Hg3VO2F6 (space group C2/m, monoclinic)
functional: r2SCAN+U+rVV10
in-plane conduction-band effective mass: 0.92 mₑ
m*_DOS (electrons): 0.93 mₑ
electron effective density of states (Nc) at 300 K: 2.2e+19 cm^-3
energy offset of the next same-spin conduction band: 0.31 eV
E_CBM(opposite spin) − E_CBM: 0.11 eV
effective hole mass: 2.8 mₑ